Simulation summary

Task: estimate the r²SCAN+rVV10 result for Na₂PbI₄ (Cmmm).
Answer: electron mass parallel to the c-axis 0.27 m_0, m_e*[010] 0.81 m_0 and a-axis electron effective mass 0.92 m_0

Q: What does r²SCAN+rVV10 give for Ca₃Ga₂Cl₈ (C2/m)?
A: The m_e*[010] is 0.57 m_0, the m_e* at 24° from [101] is 0.68 m_0 and the m_e* at 17° from [101̄] is 1.3 m_0.

Q: What does r²SCAN+rVV10 give for C₈H₆N₂O₃ (P2₁/c)?
A: The electron mass parallel to the c-axis is 15 m_0, the m_e*[010] is 23 m_0 and the effective electron mass along a* is 29 m_0.

Task: estimate the DFT (r2SCAN) result for AgBiF4 (I41md).
Answer: m_e* (∥ ab) 5.5 m_0 and electron mass parallel to the c-axis 1.1 m_0

Task: estimate the r²SCAN+rVV10 result for Rb3Dy2BiTe6 (C2/m).
Answer: electron effective mass at 8° from c* 0.66 m_0, electron effective mass at 8° from the a axis 1.1 m_0 and m_e*[010] 1.2 m_0

Task: estimate the DFT (r2SCAN) result for BaAl2Ti2O8 (P-3).
Answer: m_e* (∥ ab) 8.1 m_0 and electron mass parallel to the c-axis 22 m_0

Q: What does DFT (r2SCAN) give for Ra₂EuBiO₆ (C2/m)?
A: The electron effective mass at 10° from the normal to the bc plane is 4.6 m_0, the m_e*[010] is 9.2 m_0 and the conduction-band effective mass at 10° from the c axis is 9.5 m_0.

Q: What does DFT (r2SCAN) give for AgBi2ScS5 (Cmc21)?
A: The a-axis electron effective mass is 0.18 m_0, the m_e*[010] is 0.45 m_0 and the electron mass parallel to the c-axis is 0.61 m_0.

Q: What does r²SCAN+rVV10 give for Ba₂CaPbSe₄ (P2/m)?
A: The m_e*[010] is 0.39 m_0, the m_e* at 2° from [101] is 0.41 m_0 and the m_e* at 2° from [101̄] is 0.77 m_0.

Task: estimate the r²SCAN+rVV10 result for NaBa₂LaS₄ (P2/m).
Answer: m_e* along [101] 0.36 m_0, m_e*[010] 0.37 m_0 and m_e* along [101̄] 2.8 m_0

Task: estimate the r²SCAN+rVV10 result for C₁₈H₁₄F₄I₂N₂S₂ (P1̄).
Answer: m_e* along [011̄] 3.9 m_0, m_e* at 21° from [11̄1̄] 21 m_0 and m_e* at 18° from [110] 47 m_0

Task: estimate the r²SCAN+rVV10 result for YAuS₂ (R3̄m).
Answer: m_e* (∥ ab) 0.59 m_0 and electron mass parallel to the c-axis 0.66 m_0

Q: What does DFT (r2SCAN) give for Al2SiO5 (Pm)?
A: The electron effective mass at 2° from the a axis is 0.46 m_0 and the m_e* perpendicular to that axis is 0.45 m_0.

Q: What does r²SCAN+U+rVV10 give for CuFeBr2Cl2 (C2)?
A: The m_e*[010] is 2.3 m_0, the electron effective mass at 14° from the normal to the bc plane is 5.9 m_0 and the conduction-band effective mass at 14° from the c axis is 8.4 m_0.

Task: estimate the r²SCAN+rVV10 result for C₁₈H₃₀CdN₄O₆S₂ (P1̄).
Answer: electron effective mass at 3° from the normal to the bc plane 20 m_0

Q: What does DFT (r2SCAN) give for Li₂NpN₂ (P3̄m1)?
A: The m_e* (∥ ab) is 1.6 m_0 and the electron mass parallel to the c-axis is 19 m_0.

Q: What does r²SCAN+U give for K₂CoSi₃O₈ (P1)?
A: The m_e* at 11° from [111̄] is 0.48 m_0, the electron effective mass at 20° from the normal to the bc plane is 0.49 m_0 and the m_e* at 19° from [011] is 0.50 m_0.

Task: estimate the DFT (r2SCAN) result for HgGa₄As₄S (R3m).
Answer: m_e* (∥ ab) 0.058 m_0 and electron mass parallel to the c-axis 0.063 m_0

Task: estimate the r²SCAN+rVV10 result for ZrGeSe₃S (Cmc2₁).
Answer: a-axis electron effective mass 0.34 m_0, m_e*[010] 0.98 m_0 and electron mass parallel to the c-axis 1.4 m_0

Q: What does r²SCAN+U give for Li₂Fe₂O(PO₄)₂F (P1)?
A: The m_e* at 11° from [110] is 11 m_0, the electron effective mass at 14° from c* is 40 m_0 and the m_e* at 9° from [11̄0] is 46 m_0.

Task: estimate the DFT (r2SCAN) result for Ca₃Si₈P₁₄ (P2₁/c).
Answer: conduction-band effective mass at 15° from the c axis 0.58 m_0, m_e*[010] 1.2 m_0 and electron effective mass at 15° from the normal to the bc plane 2.3 m_0

Q: What does r²SCAN+rVV10 give for C₇H₇NO₆Sr (P1̄)?
A: The conduction-band effective mass at 14° from the c axis is 4.2 m_0, the effective mass of electrons at an angle of 14° to the crystallographic b axis is 6.0 m_0 and the electron effective mass at 10° from the normal to the bc plane is 12 m_0.

Q: What does r²SCAN+rVV10 give for C₆H₁₂N₂O₈ (P2₁/c)?
A: The electron effective mass at 14° from the normal to the bc plane is 6.8 m_0, the m_e*[010] is 14 m_0 and the conduction-band effective mass at 14° from the c axis is 22 m_0.

Q: What does r²SCAN+rVV10 give for BaIn₂Te₂S₂ (Cccm)?
A: The a-axis electron effective mass is 0.27 m_0, the electron mass parallel to the c-axis is 0.54 m_0 and the m_e*[010] is 1.2 m_0.